Calculated properties

Crystal; Space group; System; Theory; Remark; Result
Zn₂YIn₃Ge₂N₈; C2; -; PBEsol; -; "E_onset (α = 10 μm⁻¹) 2.451 eV; R at 589 nm 22.94 %; refractive index at a wavelength of 589 nm 2.798; extinction coefficient k at 589 nm 0.313; refractive index at a wavelength of 193 nm 2.156; extinction coefficient k at 193 nm 1.555"
AcOH; R-3m; (10-10) surface, 3.6 Å film; PBEsol; -; "extent of the slab's atomic coordinates along the surface normal 2.590 Å; shortest interatomic distance d_min 2.169 Å"
La₂Pd₂ZnSn; Pmc2₁; -; r2SCAN; -; bulk modulus B 73 GPa
RbCd₄P₂Bi; C2/m; -; PBEsol; -; D(E) averaged from about 0.4 eV below to about 0.4 eV above EF 0.141 states/eV per atom
Mg₅CuO₆; C2/m; -; PBEsol; -; maximum site-projected spin moment 0.604 μB
Cu₂SnS₃(100); Cmc2₁; 5.7 Å slab; MS1; doubtful: it includes the strain energy of another functional's geometry; E_surf 0.18 J/m2
AuCu₅; Cmmm; neutral Cu vacancy (V_{Cu}) (site 2 of 3), supercell of 36 atoms; HSEsol; -; D(E) averaged from about 0.4 eV below to about 0.4 eV above EF 0.224 states/eV per atom
RbHS; Cmcm; -; HSE06; -; volume per atom 26.8 Å³/atom